Computed values

SnH3F9 (Cc, No. 9); r2SCAN+rVV10; occupation n_5s per Sn atom: 0.6; normalized first moment of the occupied Sn 5s projected density of states about the VBM: -6.17 eV; occupation n_5p per Sn atom: 0.7; normalized first moment of the occupied Sn 5p projected density of states about the VBM: -3.91 eV; occupation n_1s per H atom: 0.3; normalized first moment of the occupied H 1s projected density of states about the VBM: -6.36 eV